Formula & System & Method & Remark & log10 of the reaction rate per free site (s⁻¹) from the gas phase at 1 Torr and 300 °C & log10 of the reaction rate per free site (s⁻¹) from the gas phase at 1 Torr and 400 °C & log10 of the rate constant (s⁻¹) for reaction from the adsorbed state at 100 °C & log10 of the rate constant (s⁻¹) for reaction from the adsorbed state at 200 °C & log10 of the rate constant (s⁻¹) for reaction from the adsorbed state at 300 °C & log10 of the rate constant (s⁻¹) for reaction from the adsorbed state at 400 °C \\
\hline
amorphous SiO$_2$ with 4.1 × 10¹⁴ OH groups/cm² & reaction (O)2Zr(NMe2)2* + H2O → (O)2Zr(NMe2)(OH)* + HNMe2 (co-reactant's ligand exchange; following O-H* + Zr(NMe2)4 → O-Zr(NMe2)3* + HNMe2 and then O-H* + O-Zr(NMe2)3* → (O)2Zr(NMe2)2* + HNMe2; the grafted Zr is bonded to two O and one OH of the surface), 1.45 nm² cell & transition-state theory on RPBE//r2SCAN+rVV10 & r2SCAN+rVV10 missed its lab check on barriers; a barrierless path may exist; one patch of a glass that a learned potential made & -1.4 & -0.8 & 2.7 & 4.8 & 6.2 & 7.2 \\